First-principles data

LuNbMo4 in F-43m was studied in TPSS, where its electronic DOS in a window of about ±0.2 eV centered on the Fermi energy equals 0.513 states/eV per atom. Ni3Cu3Sn2 in Pm was studied in WC, where its electronic DOS in a window of about ±0.2 eV centered on the Fermi energy equals 0.487 states/eV per atom.